| Compound | Symmetry | Case | Method | Remark | Formation energy per atom [eV per atom] |
|---|---|---|---|---|---|
| BaHfBi2O8 | C2/m | - | HSE06 | - | -1.75 |
| CdZn₂O₃ | Cmc2₁, #36 | - | SevenNet-0+D3(BJ) (machine-learned potential) | - | -1.34 |
| AlPt₆Zr | P4/mmm, #123 | - | MACE-MPA-0 (machine-learned potential) | - | -0.88 |
| Zr₆N | P-31m, #162 | - | OFR2 | doubtful: it includes the strain energy of another functional's geometry | -0.59 |
| Zn₂SnCdTe₄ | Ama2, #40 | - | PBEsol | - | -0.23 |
| GaAgU | P6₃/mmc, #194 | - | PBEsol | - | 0.01 |
| HgPbS₂ | I-42d, #122 | - | PET-MAD-S 1.6 (machine-learned potential) | - | -0.33 |
| InCd₂CuSe₄ | Cm, #8 | - | r2SCAN | - | -0.63 |
| Ti₂InYO₇ | Imma, #74 | - | HSE06 | - | -2.95 |
| Al₄Ir₅Hf | P4/mmm, #123 | - | r2SCAN | - | -1.08 |
| PbHgLu | P6₃/mmc, #194 | - | HSE06 | - | -0.27 |
| Sn₇SSe₄Te₂ | R-3m, #166 | - | PBEsol | - | -0.40 |
| CSe₂ | Pna2₁, #33 | - | LDA | - | 0.87 |
| Y2Co4Si3P | P4mm | - | PBEsol | - | -0.98 |
| CaInNO | Pca21 | - | r2SCAN | - | -1.51 |
| VZrHfS₆ | Cm, #8 | ferromagnetic | r2SCAN+D3(BJ) | - | -1.57 |
| AlSbO₄ | Cmcm, #63 | - | PBEsol | - | -1.90 |
| Ga₄NiFe₂Y | R-3m, #166 | - | r2SCAN+rVV10 | - | -0.27 |
| Sc3GaSe3S3 | R3 | - | LDA | doubtful: it includes the strain energy of another functional's geometry | -1.47 |
| GdKSSe | R3m, #160 | - | MACE-MPA-0 (machine-learned potential) | - | -1.83 |
| Cd₃LiKO₄ | Cm, #8 | - | SCAN+rVV10 | doubtful: it includes the strain energy of another functional's geometry | -1.44 |
| VCo₂Si₂ | I4/mmm, #139 | - | LAK | doubtful: it includes the strain energy of another functional's geometry | -0.10 |
| Al₆RhNiW₄ | P-3m1, #164 | - | PBEsol | - | -0.30 |
| Au₂UBa₂S₅ | C2/m, #12 | - | r2SCAN | doubtful: the cell isn't fully relaxed | -1.56 |